crystal, system, method, remark, result
amorphous HfO2 with 6.7 OH per nm², "reaction Hf(NMe2)4 → HfC8H24N4(H)* (in which the surface's O-H bond parts, with what it took from the surface in brackets; Hf(NMe2)4 = tetrakis(dimethylamido)hafnium) at a full inhibitor layer of butyltrihydroxysilane (bound by Si(nBu)(OH)3 + OH* → SiC4H11O3* + H2O; 4.2 per nm²), less one molecule per cell,, 1.19 nm² cell", HSE06-D3(BJ)//r2SCAN+rVV10, "not checked against measurements; from a constrained structure, not a true saddle; one patch of a glass that a learned potential made; the reference layer relaxed to a lower form", transition-state energy (relative to the separated reactants) -0.65 eV; activation barrier (from the adsorbed state) 0.33 eV
W(110) (clean surface), "reaction Si(OH)(OtBu)3 → Si(OtBu)3* + OH* (Si(OH)(OtBu)3 = tris(tert-butoxy)(hydroxy)silane) at a full inhibitor layer of butanethiol (bound by BuSH → C4H9S* + ½ H2; 6.1 per nm²), 1.48 nm² supercell, gas pressure 10 Pa", transition-state theory on rev-vdW-DF2//r2SCAN+rVV10, "not checked against measurements; a surface atom is drawn up, over an unknown barrier; from a constrained structure, not a true saddle; its electronic state is in doubt; the final products' energy is unknown; with estimated vibrations", "log10 of the net rate per site in s⁻¹, ignoring competing reactions (150 °C) -117.5; log10 of the net rate per site in s⁻¹, ignoring competing reactions (250 °C) -95.9; log10 of the net rate per site in s⁻¹, ignoring competing reactions (350 °C) -81.2"
bare Ru(0001), "tris(acetylacetonato)ruthenium adsorbed on a full inhibitor layer of butanethiol (bound by BuSH → C4H9S* + ½ H2; 5.7 per nm²), less one molecule per cell,, 1.57 nm² cell, gas at 10 Pa", transition-state theory on rev-vdW-DF2//r2SCAN+rVV10, not checked against measurements; with estimated vibrations, "log10 of the equilibrium fractional coverage by the intact molecule, ignoring reactions (250 °C) -8.8"
"dimerized (100) face of Si₀.₅Ge₀.₅ (2×1 reconstruction, every dimer atom singly H-terminated)", "reaction Si-H* + Hf(NEtMe)4 → Si-Hf(NEtMe)3* + HNEtMe (Hf(NEtMe)4 = tetrakis(ethylmethylamido)hafnium), 1.22 nm² periodic slab model", r2SCAN+rVV10, one random arrangement of the alloy, length of the new Hf-Si bond in the product 2.80 Å
amorphous Al₂O₃ film surface with an areal OH density of 7.2/nm², "reaction C7H18NO3Si* + H* → C7H19NO3Si at a full inhibitor layer of (3-aminopropyl)triethoxysilane (bound by APTES + H* → SiC7H18NO2* + C2H6O; 0.9 per nm²), 1.11 nm² periodic slab model", transition-state theory on r2SCAN+rVV10, this method missed its lab check on layers' densities and losses; one patch of a glass that a learned potential made; the slab has a lower form, log10 of the rate constant of desorption of the gaseous product in s⁻¹ (250 °C) 1.6
bare TiN(100), "MoO2Cl2 adsorbed on a full inhibitor layer of CF3C2H4SH (bound by CF3C2H4SH → C3H4SF3* + ½ H2; 5.6 per nm²), 1.78 nm² cell, gas at 10 Pa", transition-state theory on optB88-vdW//r2SCAN+rVV10, not checked against measurements; its electronic state is in doubt; with estimated vibrations, "log10 of the equilibrium fractional coverage by the intact molecule, ignoring reactions (400 °C) -10.7"
Si(100)-(2×1) surface with one NH₂ and one H per dimer and all NH₂ groups aligned on one side of the row, "reaction MoCl5 → MoCl5* (in which the surface's Si-Si bond parts), 1.18 nm² periodic slab model", r2SCAN+rVV10, this method missed its lab check on barriers; includes a rearrangement of the surface; the adsorbed molecule has a nearly broken bond, activation barrier (from the adsorbed state) 1.76 eV
Cu(111) (clean surface), "Hf(NO3)4 adsorbed on a full inhibitor layer of aniline (bound by aniline → C6H6N* + ½ H2; 5.4 per nm²), less one molecule per cell,, 1.48 nm² supercell, gas pressure 10 Pa", transition-state theory on r2SCAN+rVV10, not checked against measurements; with estimated vibrations, "log10 of the equilibrium fractional coverage by the intact molecule, ignoring reactions (250 °C) -9.9"
"methylated a-SiO₂ representing SiOCH, with surface densities of 2.8 nm⁻² for Si-CH₃ and 1.4 nm⁻² for OH", "reaction O-H* + Ir(MeCp)(chd) → O-Ir(MeCp)(chd·H)* (Ir(MeCp)(chd) = (1,3-cyclohexadiene)(methylcyclopentadienyl)iridium), 1.45 nm² supercell, gas pressure 10 Pa", transition-state theory on r2SCAN+rVV10, this method missed its lab check on sticking probabilities; one patch of a glass that a learned potential made; the slab may have a lower form, "Arrhenius activation energy of the reaction from the adsorbed state (250 °C) 1.37 eV; log10 of the prefactor of the reaction from the adsorbed state in s⁻¹ (250 °C) 11.4; log10 of the rate constant of the reaction from the adsorbed state in s⁻¹ (250 °C) -1.9; log10 of the reverse rate constant in s⁻¹ (250 °C) 2.3; log10 of the forward rate per site in s⁻¹, ignoring the reverse reaction (250 °C) -8.9"
"hydroxylated wurtzite ZnO(0001), with 5.6 bridging OH per nm²", "reaction O-[C3H9Si]* + Ru(EtCp)2 → O-Ru(EtCp)* + [C3H9Si]EtCp (Ru(EtCp)2 = bis(ethylcyclopentadienyl)ruthenium) at a full inhibitor layer of (dimethylamino)trimethylsilane (bound by SiMe3(NMe2) + H* → SiC3H9* + C2H7N; 2.8 per nm²), 1.44 nm² cell, gas at 10 Pa", transition-state theory on HSE06-D3(BJ)//r2SCAN+rVV10, "not checked against measurements; from a constrained structure, not a true saddle; the final products' energy is unknown; the polar slab has an unscreened field; with estimated vibrations", "log10 of the net rate per site in s⁻¹, ignoring competing reactions (150 °C) -70.7; log10 of the net rate per site in s⁻¹, ignoring competing reactions (250 °C) -57.4; log10 of the net rate per site in s⁻¹, ignoring competing reactions (350 °C) -48.3"
a-MoO₃ surface (4.1 OH nm⁻²) representing the native oxide of molybdenum, "reaction Ru(tmm)(CO)3 → Ru(tmm)(CO)2* + CO (Ru(tmm)(CO)3 = tricarbonyl(trimethylenemethane)ruthenium) at a full inhibitor layer of pyridine (bound by pyridine → C5H4N* + H*; 2.0 per nm²), 1.46 nm² supercell, gas pressure 10 Pa", transition-state theory on r2SCAN+rVV10, not checked against measurements; its electronic state is in doubt; one patch of a glass that a learned potential made; with estimated vibrations, log10 of the reverse rate constant in s⁻¹ (250 °C) 9.0; Arrhenius activation energy of desorption of the gaseous product (250 °C) 0.30 eV; log10 of the prefactor of desorption of the gaseous product in s⁻¹ (250 °C) 14.2; log10 of the rate constant of desorption of the gaseous product in s⁻¹ (250 °C) 11.3; log10 of the reaction probability per collision (250 °C) -13.2
"amorphous Si3N4 with 4.3 NH2 and 4.3 NH per nm², carrying the product of N-H* + Ru(EtCp)(NC4H4) → N-Ru(EtCp)* + pyrrole", "reaction Ru(EtCp)* + H2 → RuH(EtCp)* + H* (with that H on an atom that held the fragment), 1.16 nm² periodic slab model", HSE06-D3(BJ)//r2SCAN+rVV10, not checked against measurements; a higher saddle may lie on the way; a lower path may exist; its edge-sharing tetrahedra may be unusually reactive; one patch of a glass that a learned potential made; the precursor's own reaction is doubtful; the slab has a lower form, activation barrier (from the adsorbed state) 0.92 eV; transition-state energy (relative to the separated reactants) 0.79 eV
"AlN(0001), with NH2 on three in four of the top Al atoms and NH3 on the rest, carrying the product of N-H* + Ru(cymene)(chd) → N-Ru(cymene)(chd·H)*", "reaction Ru(cymene)(chd·H)* + H2 → Ru(chd·H)(H2)* + cymene (with the co-reactant's H-H bond parted), 1.00 nm² cell, gas at 10 Pa", transition-state theory on r2SCAN+rVV10, not checked against measurements; a lower path may exist; crowded by its periodic images; the ligand could probably leave far faster unaided; the polar slab has an unscreened field; the precursor's own reaction is doubtful; the reference surface relaxed to a lower form, log10 of the reverse rate constant in s⁻¹ (250 °C) 2.9; log10 of the reaction probability per collision (250 °C) -1.5
Mo(110) + (2×1)-O(3-fold hollow) at θ = 1/2, "reaction Ru(tmm)(CO)3 → RuC6H6O2* + CO* (Ru(tmm)(CO)3 = tricarbonyl(trimethylenemethane)ruthenium) at a full inhibitor layer of (dimethylamino)trimethylsilane (bound by SiMe3(NMe2) → SiC3H9* + C2H6N*; 1.1 per nm²), less one molecule per cell,, 1.82 nm² supercell, gas pressure 10 Pa", transition-state theory on rev-vdW-DF2//r2SCAN+rVV10, "not checked against measurements; from a constrained structure, not a true saddle; with estimated vibrations", log10 of the rate constant of the reaction from the adsorbed state in s⁻¹ (250 °C) 12.0
Co(0001) (clean surface), "reaction [C3H9O3Si]* + MoCl5 → Cl* + [C3H9O3Si]MoCl4* at a full inhibitor layer of trimethoxy(propyl)silane (bound by Si(nPr)(OMe)3 → SiC6H15O3* + ½ H2; 1.4 per nm²), less one molecule per cell,, 1.47 nm² periodic slab model", optB88-vdW//r2SCAN+rVV10, not checked against measurements; its electronic state is in doubt; other bonds change too, reaction energy (from the separated reactants to the adsorbed products) -5.07 eV